Computed values

DFT (r2SCAN) predicts that ThNiN2 (P4/mmm, tetragonal) has a magnetic moment of 0.00 μB/atom. DFT (r2SCAN) predicts that ZrSb (P213) has a density of 7.75 g/cm³, an energy above competing phases of 9 meV/atom, a cohesive energy of 4.92 eV/atom and a states at Fermi level of 0.44 per eV per atom. evGW0 from r2SCAN gives rhombohedral KIO3 a least direct gap by evGW0 of 4.98 eV. When KIO3 (P1) is measured, the optical gap is 4.02 eV (single crystal, 298 K, optical absorption edge). DD-r2SCANH with spin-orbit coupling gives RbBiF6 (R-3) an excess of the least direct gap over the band gap by DD-r2SCANH of 0.18 eV. PBEsol predicts that HfO2: polar orthorhombic HfO2 with 3 Si and 1 H added, and 3 Hf removed, in charge state −1, structure 26fbf4 has an energy from the start of -1.27 eV. DFT (r2SCAN) predicts that H in an interstitial position (H_i) in MoTaTiB6 (R3m, rhombohedral) has a binding energy of one added H atom of -2.31 eV, a volume that one added H atom takes up of 3.5 Å³ and a change of the cell's net moment with one H atom added of 0.00 μB. hybrid DFT (HSE06) gives Li6SnGe2O9 (C2) a calculated band gap of 5.84 eV. DFT (r2SCAN) gives SnNiCe (Pnma, orthorhombic) a formation energy of -0.62 eV/atom.